Calculated properties

Calculations on the reaction OH* + OctPO3H2 → C8H18O3P* + H2O (OctPO3H2 = octylphosphonic acid) on amorphous SiO2 with 4.1 OH/nm² (2.90 nm² surface unit cell) with ωB97M-V//r2SCAN+rVV10 (remark: r2SCAN+rVV10 missed its lab check on barriers; one patch of a glass that a learned potential made; the slab has a lower form) yield an activation barrier (from the adsorbed state) of 1.03 eV and a transition-state energy (relative to the separated reactants) of -0.76 eV.
With RPBE//rev-vdW-DF2, we obtain for CH3CCHC(CH2)O adsorbed on Mo(110) (remark: the same calculation in rev-vdW-DF2 missed its lab check) a formation energy (against CH4(g), H2O(g) and H2(g)) of 4.77 eV.
With LAK + defect scattering theory, we obtain for beryllium on a lattice site in Rh (elemental rhodium) (#225) a residual resistivity in the dilute limit of 3.21 μΩ cm per at.%.
Calculations on interstitial H near the Si(001)/HfO2 interface (3.7 Å into the Si from interface 1, the upper (001) face of Si against HfO2, bonded to 2 Si at charge +1, bonded to 1 Si at charge -1) with r²SCAN (remark: one site in one model; a metastable level in HSE06; its depth differs with its charge; the same calculation in HSE06 missed its lab check) yield a transition level above valence band of Si (0/-1) of 0.67 eV.